DFT-PBEsol gives C substituting for B in TaAlB (C2/c) (1 in 10) a substitution energy of 1.7 eV.

DFT-r2SCAN gives SnIrU (P-62m, no. 189) a near-Fermi-level density of states (DOS, window half-width ≈ 0.4 eV) of 0.869 states/eV per atom, a spin polarization near the Fermi level of 66.06 % and a max. atomic spin moment m_s of 2.171 Bohr magnetons.

HISS predicts that Ni replacing In in cubic In2Ge2O7 (1 out of 8) has a computed occupied-unoccupied gap of 0.726 eV, a net μ_spin per cell of 3 Bohr magnetons and a max. atomic spin moment m_s of 2.092 Bohr magnetons.

PET-OMat-S (machine-learned potential) gives CrW4V5 (P4/mmm, no. 123) an elastic stiffness c44 of 31.51 GPa, a ν_H of 0.398, a longitudinal wave speed c_L in a polycrystal of 4.946 km s⁻¹, a transverse wave speed c_T in a polycrystalline solid of 2.038 km s⁻¹ and a θ_D^el of 283.3 K.

r2SCAN+SOC predicts that a neutral Pt-on-Cu antisite in YPt2Cu2 (I4/mmm) (25-atom cell, from the pure elements) (remark: doubtful: it includes the strain energy of another functional's geometry) has a ΔE_f of -0.3 eV.

DFT-HSE06 predicts that the (100) Mo4W3Ta surface (Immm, no. 71) (slab thickness = 7.9 Å) has a work function φ of 4.1 eV.

DFT-HSE06 predicts that the (010) RhZrAs surface (Pnma, no. 62) (slab thickness = 7.8 Å) has a work function φ of 4.3 eV.

DFT (LDA) predicts that In3Sn2Mg19 (P1, no. 1) (closely spaced dopants) has a near-Fermi-level density of states (DOS, window half-width ≈ 0.4 eV) of 0.426 states/eV per atom.

DFT-HSE06 gives Al2AsSb (Pmc21) a unit-cell edge length a of 4.180 Å, a b of 7.237 Å, a c-axis lattice parameter of 6.871 Å, a calculated density of 4.004 g/cm³, an average nearest-neighbor distance of 2.517 Å and a closest atom–atom distance of 2.468 Å.

DFT-r2SCAN gives O substituting for N (next to 4 Hf and 2 Zr) in Hf3ZrN2 (C2/m) (1 in 12) a substitution energy of -1.6 eV.

DFT-r2SCAN predicts that the (11-20) ScYCS surface (R3m, no. 160) (slab thickness = 7.1 Å) has a γ_surf of 1.6 J m-2.

r2SCAN-L gives Cu replacing Ir in IrRuMo3W3 (R3, no. 146) (1 out of 4) (remark: doubtful: it includes the strain energy of another functional's geometry) a substitution energy of 1.1 eV.

SevenNet-l3i5 (machine-learned potential) predicts that Ti replacing Mo in Cr3Si-type AlMo3 (1 out of 24) has a substitution energy of -0.4 eV.

SCAN+rVV10 gives Zr replacing Ti in AlAuTi (F-43m, no. 216) (1 out of 8) (remark: doubtful: it includes the strain energy of another functional's geometry) a substitution energy of -0.2 eV.

HISS predicts that a (001) slab of tolovkite (IrSbS) (slab thickness = 9.0 Å) has an ionization potential (IP) of 5.5 eV.

DFT-HSE06 gives a neutral Mn vacancy in FrMnSb (P4/nmm) (24-atom cell, from the pure elements) (remark: doubtful: it includes the strain energy of another functional's geometry) a ΔE_f of 2.5 eV.

DFT-HSE06 predicts that the (100) CuAg7 surface (Cmmm, no. 65) (slab thickness = 19.4 Å) has a computed energy gap of 0.0 eV.

vdW-DF3-opt2 predicts that H4NF-III has a G_Hill of 24.95 GPa, a VRH-averaged elastic modulus E of 64.63 GPa, an elastic stiffness c11 of 91.32 GPa, an elastic stiffness c12 of 33.31 GPa, an elastic stiffness c44 of 22.55 GPa and a ν_H of 0.295.

BEEF-vdW gives the (101) surface of ZrPd5Zn4 (P4/mmm) (11.8 Å film) a work function φ of 4.4 eV.

DFT-HSE06 gives Sc substituting for Y in a sheet of Y2CI2 (1 in 14) a substitution energy of 0.4 eV.

DFT-r2SCAN gives Ru replacing Fe in Pd7Fe (Fm-3m, no. 225) (1 out of 4) a substitution energy of 1.3 eV.

DFT-PBEsol predicts that WScN3 (P21/m, no. 11) has a lowest optical phonon frequency at Γ (imaginary shown as negative) of 83.10 cm-1, an average high-frequency dielectric constant of 8.481 and a direction-averaged n(0) of 2.912.

DFT-r2SCAN gives YMg4Sr3 (P4/mmm, no. 123) a unit-cell edge length a of 4.065 Å and a c-axis lattice parameter of 16.58 Å.

DFT-HSE06 predicts that the (100) alpha-UNa2O4 surface (slab thickness = 14.2 Å) has a computed energy gap of 3.6 eV.